Nb2CO (R-3m), (10-10) surface, 3.7 Å thick film
functional: PBE
work function: 3.8 eV

ScTaGe4 (F222), (110) surface, 6.6 Å film
functional: PBEsol
density of states within about 0.2 eV of the Fermi level: 0.448 states/eV per atom

Ca2PdCd intermetallic, film, in (010) orientation,, thickness: approx. 8 Å, indexing: ordered cell
functional: rVV10
density of states within about 0.2 eV of the Fermi level: 0.618 states/eV per atom

BaSrTiNbO6 (Pmmm)
functional: PBEsol+U
density of states within about 0.4 eV of the Fermi level: 0.226 states/eV per atom

LiNbO3-type lithium tantalate, (11-20) surface, 7.8 Å thick film
functional: PBE
mean distance to the nearest neighbour: 1.913 Å
distance between the film's outermost nuclei: 7.872 Å
shortest distance between two atoms: 1.803 Å

RuIr intermetallic (R-3m), (11-20) surface, 9.5 Å thick film
functional: PBE
mean distance to the nearest neighbour: 2.629 Å
distance between the film's outermost nuclei: 7.896 Å
shortest distance between two atoms: 2.595 Å

SnPtS2Se2 (P2/m)
functional: HSE06@PBE
computed band gap: 1.3 eV

Al2PSb (P3m1), (11-20) surface, 4.1 Å film
functional: PBEsol
electron affinity: 3.9 eV

δ′-NbN (P63/mmc), (10-10) surface, 10.2 Å film
functional: r2SCAN
remark: doubtful: it includes the strain energy of another functional's geometry
surface energy: 2.4 J/m²

HfTiGeSi3 (C2), (100) surface, 6.4 Å film
functional: PBE
work function: 4.2 eV

ZrSnS4 (P2/m), sheet, 2 layers
functional: rev-vdW-DF2
remark: doubtful: the gap is so narrow that the bands may be crossed or inverted
computed smallest direct gap: 0.760 eV

ScAlO3 perovskite (Pnma), Hf substituting for Sc, 1 in 8
functional: TPSS
remark: doubtful
net spin moment of the cell: 0.034 μB
largest spin moment on one atom: 0.133 μB

NiCu6 intermetallic (C2/m), (1 0 0) surface, 4.2 Å thick film
functional: LDA
remark: doubtful: the k-mesh, or the interpolation on it, may be too coarse
density of states within about 0.2 eV of the Fermi level: 0.497 states/eV per atom

ilmenite-type NaNbO3 (R-3)
functional: PBE
computed band gap: 4.1 eV
expt.: NaNbO3 (perovskite, Pbcm): band gap = 3.3 eV

W2S3Te (Pmn21), Br substituting for Te, 1 in 4
functional: PET-OMAD-S (machine-learned potential)
remark: doubtful: it includes the strain energy of another functional's geometry
substitution energy: 0.1 eV

Ge3Si3N8 (P-6), oxygen dopant on a nitrogen site (O_N) (next to 3 Ge), x_O = 6.25%
functional: LDA
computed widest gap near the Fermi level: 2.721 eV
computed gap between filled and empty levels: 0.000 eV

InAl3O6 (R3)
functional: PBE
mean electronic relative permittivity: 3.701

lithium cadmium phosphide Li4CdP2 (R-3m), (11-20) surface, 4.4 Å thick film
functional: PET-MAD-S 1.6 (machine-learned potential)
surface energy: 0.5 J/m²

silver, (0 0 1) surface, 6.1 Å thick film
functional: PBEsol
density of states within about 0.2 eV of the Fermi level: 0.340 states/eV per atom

indium aluminum arsenide InAlAs2 (P3m1), (11-20) surface, 4.1 Å thick film
functional: r2SCAN
computed smallest direct gap: 2.292 eV

ScSb3Se2Te4, neutral Te-on-Se antisite (3-fold site) in a sheet, 20-atom cell, from the pure elements
functional: revPBE
remark: doubtful: it includes the strain energy of another functional's geometry
formation energy: 0.6 eV

GaAl2PAs2 (Imm2), (0 1 0) surface, 12.0 Å thick film
functional: PBE
mean distance to the nearest neighbour: 2.409 Å
distance between the film's outermost nuclei: 10.50 Å
shortest distance between two atoms: 2.353 Å

aluminum indium gallium arsenide AlInGaAs3 (Cc)
functional: PBEsol
formation energy: -0.3 eV per atom

Cu3Sn intermetallic (Pmmn), (1 0 0) surface, 6.5 Å thick film
functional: PBEsol
surface energy: 1.4 J/m²

NbMoSe3Te (P3m1), neutral niobium self-interstitial (Nb_i), periodic cell with 24 atoms
functional: r2SCAN+rVV10
remark: doubtful: the average over energy may be far from the value at the Fermi level itself, and can even change the other way
density of states within about 0.4 eV of the Fermi level: 0.507 states/eV per atom

Co9Cu (Amm2), (010) surface, 6.3 Å film
functional: PBE
work function: 4.5 eV

4H-tin disulfide, atomically thin sheet, 2L
functional: LDA
computed smallest direct gap: 1.555 eV
expt.: bulk SnS2 (CdI2 type (C6), P-3m1): smallest direct gap = 2.88 eV (direct transition, optical absorption)

MoSeTe (R3m), atomically thin sheet, 4L
functional: LDA
cleavage energy: 0.4 J/m²

cobalt nickel iridium silicide CoNiIrSi6 (Imm2)
functional: r2SCAN+rVV10
density of states within about 0.4 eV of the Fermi level: 0.234 states/eV per atom
energy of mixing from CoNi2Si6 and CoIr2Si6 in the Immm structure: -7.328 meV/atom

dimanganese phosphide (P-62m), (10-10) surface, 20.8 Å thick film
functional: PBEsol
work function: 4.4 eV

Co2PtNi2 intermetallic (R3m), (11-20) surface, 3.9 Å thick film
functional: MACE-MPA-0 (machine-learned potential)
surface energy: 2.2 J/m²

Sr3Zr3Mg2 intermetallic (P-4m2), neutral vacant magnesium site (Va_Mg) (8-fold site), 32-atom cell, μ_i = μ_i(pure element)
functional: PBE
formation energy: 1.2 eV